Computed values

Q: What does DFT-r2SCAN give for HfFe6Si4P2 (Immm)?
A: The largest atomic moment is 1.97 μB, the magnetisation is 0.00 T, the size of the spin polarisation at Fermi level is 0.00 % and the lead of parallel spins over the best other order is -18.7 meV per magnetic atom.

Q: What does DFT-r2SCAN give for Cu2HgGeSeS3 (Cm)?
A: The shear modulus is 28 GPa and the Young's modulus is 74 GPa.

Task: estimate the DFT-r2SCAN result for Ti3N4 (C2/m).
Answer: formation energy -1.6 eV per atom

Task: estimate the r2SCAN+rVV10 result for α-Mg2C3.
Answer: volume 12 Å³ per atom